InAuSe (P4/mmm) by WC -> computed bandgap energy 0.0 eV
Zr2SiPb (Pmn21), -2% uniaxial strain along [010] by PBEsol -> distance from silicon to the furthest atom in its first coordination sphere 2.835 Å, average strain perpendicular to the loading direction 0.631 %
CdCl4Pb (P2/m) by rev-vdW-DF2 -> V/N 28 Å3/atom
Li9P2N (R-3m), -3% biaxial strain in the (10-10) plane by HSE06@PBE -> computed lowest direct band-gap energy E_dir 2.415 eV